| compound | symmetry | method | electron band mass [m_e] |
|---|---|---|---|
| Zn<sub>3</sub>HgSeTe<sub>2</sub>S | Pm | r2SCAN meta-GGA | 0.09 |
| CdTlAsCl<sub>6</sub> | P312 | r2SCAN meta-GGA | 1.46 |
| CdGa2SiO6 | R3 | DFT (PBEsol) | 0.25 |
| Au<sub>2</sub>InAsS<sub>4</sub> | P1 | DFT (PBEsol) | 0.48 |